{"formula": "La2Au6SnSiAl2", "sg": "C2/m, monoclinic", "xc": "PET-OMAD-S (machine-learned potential)", "remark": "doubtful: the cell and its end members may not have kept one structure", "energy of mixing ΔE_mix (reference states: LaAu3SiAl and LaAu3SnAl, both in space group P2/m) [meV per atom]": 13.78}